rhombohedral ordered In0.5Al0.5P (space group R3m), (11-20) biaxial strain, ε = +3%
functional: DFT (LDA)
volume: 23.3 Å³/atom

CaZrV2O8 (space group I-4m2)
functional: PET-MAD-S 1.6 (machine-learned potential)
volume: 12.6 Å³/atom

orthorhombic MoRh2 (space group Cmcm)
functional: r2SCAN+rVV10
volume: 14.1 Å³/atom

tetragonal AgAuSc (space group I4mm), +1% uniaxial strain parallel to [110]
functional: DFT-PBEsol
volume: 18.0 Å³/atom